Simulation summary

LaSc₂N (R-3m, #166); DFT-r2SCAN; resistivity times mean free path, ρλ (in the basal plane): 7.428 10⁻¹⁶ Ω m²; resistivity times mean free path, ρλ (along c): 26.78 10⁻¹⁶ Ω m²